First-principles data

1. AlNi2Pd [P4/mmm, No. 123], at 5 GPa: PBEsol frequency of the lowest Γ-point optical mode (negative values denote imaginary frequencies) 163.3 cm⁻¹
2. Al2PtCu [Pmmm, No. 47]: MACE-MPA-0 (machine-learned potential) (remark: doubtful: it relaxed to a cell whose proportions differ from the given one's by over 8%) frequency of the lowest Γ-point optical mode (negative values denote imaginary frequencies) 88.46 cm⁻¹
3. WPd2 [Immm]: r2SCAN frequency of the lowest Γ-point optical mode (negative values denote imaginary frequencies) 116.4 cm⁻¹
4. ZrSe2 [P6_3mc, No. 186], on the lattice of TiSe2: r2SCAN+rVV10 frequency of the lowest Γ-point optical mode (negative values denote imaginary frequencies) 27.23 cm⁻¹
5. NbY3O7 [Cmcm, No. 63]: HSE06 frequency of the lowest Γ-point optical mode (negative values denote imaginary frequencies) -102.7 cm⁻¹
6. In3BN3P [P3m1, No. 156], +2% biaxial strain in the (11-20) plane, other dimensions held: PBEsol frequency of the lowest Γ-point optical mode (negative values denote imaginary frequencies) 59.82 cm⁻¹
7. ScHfN2 [P63/mmc]: MACE-MPA-0 (machine-learned potential) frequency of the lowest Γ-point optical mode (negative values denote imaginary frequencies) 72.50 cm⁻¹
8. Zn3Be3S5Se [P3m1, No. 156], -1% biaxial strain in the (0001) plane: PBEsol frequency of the lowest Γ-point optical mode (negative values denote imaginary frequencies) 45.96 cm⁻¹, average ε∞ 5.942, static refractive index n(0) averaged over directions 2.438, birefringence n∥ − n⊥ relative to the optic axis 0.053
9. SnSc2O [R-3m, No. 166]: PBEsol frequency of the lowest Γ-point optical mode (negative values denote imaginary frequencies) 102.5 cm⁻¹, ab-plane electron-phonon resistivity at 300 K 16.77 micro-ohm cm, phonon-limited resistivity along the c axis at 300 K 68.26 micro-ohm cm, λep 0.501, electron mean free path at 300 K 6.183 nm
10. NbYO4 [P2/c, No. 13], -2.4% uniaxial strain along [100]: PBEsol frequency of the lowest Γ-point optical mode (negative values denote imaginary frequencies) 136.4 cm⁻¹
11. NiMo2 [I4/mcm, No. 140]: PBEsol frequency of the lowest Γ-point optical mode (negative values denote imaginary frequencies) 134.9 cm⁻¹
12. ordered CdSe0.4Te0.6 [R3m, No. 160]: Stillinger-Weber (force field) frequency of the lowest Γ-point optical mode (negative values denote imaginary frequencies) 32.67 cm⁻¹